Calculated properties

The (010) face of W₅V₄ [C2/m] (4.3 Å thick film) was studied in r2SCAN+SOC (remark: doubtful: it includes the strain energy of another functional's geometry), where its γ_surf equals 3.24 J/m².

A Pt atom occupying a Ni lattice site in NiIrBaSi₂ [I-4m2] (sublattice concentration 1/5) was studied in OFR2 (remark: doubtful: it includes the strain energy of another functional's geometry), where its substitutional energy equals -0.75 eV.

The (10-11) face of Co₆Nb₂Ta₅ [R-3m] (4.2 Å thick film) was studied in HSE06, where its electron work function equals 4.18 eV.

Ba3Sr3TiO8 [C2/m] was studied in HSE06 (remark: doubtful: two programs disagree under PBEsol), where its calculated bandgap equals 3.82 eV.

The neutral B vacancy (site 1 of 3) in NbScB₃ [Cmcm] (50 atoms/cell) was studied in HISS, where its average DOS within approximately ±0.4 eV of the Fermi level equals 0.242 states/eV per atom.

Within r2SCAN+SOC, the (100) face of AlTiZrSc [P4/nmm] (4.2 Å thick film) is found to have a γ_surf of 1.50 J/m².

Within r2SCAN+D3(BJ)-ATM, the (010) face of Nb₂Te₃ [P2₁/m] (8.9 Å thick film) is found to have an electron work function of 4.71 eV.

Within PBEsol+SOC, the (111) face of NpH₂ [Fm-3m] (5.9 Å thick film) (remark: not the ground state; doubtful: differences from other cells or methods may come from unequal k-meshes, smearings or other settings) is found to have a γ_surf of 1.14 J/m².

Within LDA, the (10-10) surface of Pt3Sn [P63/mmc] (9.8 Å film) is found to have a calculated bandgap of 0.00 eV.

Within PBEsol+U, a (11-20) surface slab of V₃PO₇ (thickness t ≈ 8 Å (ordered-cell indices)) is found to have an ionization potential (IP) of 4.60 eV.

ordered Cd₀.₅Zn₀.₅GeO₃ [C2/c] was studied in SevenNet-0 (machine-learned potential), where its volume equals 13.7 Å³/atom.

An In atom occupying a Cd lattice site in chalcopyrite CdGeAs₂ [I-42d] (sublattice concentration 1/10) was studied in HSE06 (remark: doubtful), where its substitutional energy equals 0.69 eV.

Within PBEsol, the (10-10) face of UCs₂I₆ [P-3m1] (7.1 Å thick film) (remark: doubtful: the cells may be in different spin or electronic states, so their differences needn't come from the stated change) is found to have a γ_surf of 0.08 J/m².

A Mn atom occupying an Ir lattice site in NiIrV₆ [Pm-3] (sublattice concentration 1/4) was studied in r²SCAN, where its substitutional energy equals 1.76 eV.

Within r2SCAN+SOC, the (100) surface of Ca2LaAu2 [P4/mbm] (11.8 Å film) (remark: doubtful: it includes the strain energy of another functional's geometry) is found to have a γ_surf of 0.86 J/m².

Within r²SCAN, BiInS₂ [R-3m] is found to have a volume of 25.8 Å³/atom.

A 2D sheet of GeP was studied in N12, where its calculated largest energy gap near the Fermi level equals 1.343 eV and its calculated ε(lowest unoccupied) − ε(highest occupied) equals 1.343 eV.

Within r²SCAN, Ir₂Ca₃B [C2/c] is found to have a calculated bandgap of 0.00 eV.

Within r2SCAN+rVV10, the (110) face of Fe₄TaHf₃ [P4/mmm] (10.9 Å thick film) is found to have a magnetic moment per atom of 0.37 μ_B/atom.

The (010) face of MoAs₂ [C2/m] (6.6 Å thick film) was studied in r²SCAN, where its γ_surf equals 1.48 J/m².

A neutral S-on-Se antisite defect (site 2 of 5) in Ga₂In₄Se₅S [P3m1] (supercell size: 36 atoms, reference: pure elements) was studied in HSE06+D3(BJ) (remark: doubtful: it includes the strain energy of another functional's geometry), where its defect formation energy equals -0.24 eV.

Within rVV10, ordered BTe₀.₅Se₀.₅S [P-1] is found to have an average electron effective mass of 1.23 m₀.

Within PBEsol, an In atom occupying a Ga lattice site (site 2 of 2) in ordered Sc₀.₃₇₅Ga₀.₂₅Al₀.₃₇₅N [P3m1] (sublattice concentration 1/6) is found to have a calculated largest energy gap near the Fermi level of 2.350 eV and a calculated ε(lowest unoccupied) − ε(highest occupied) of 2.350 eV.

Within HSE06, the (010) face of Ca₅SrS₆ [C2/m] (12.1 Å thick film) is found to have an ionization potential (IP) of 5.08 eV.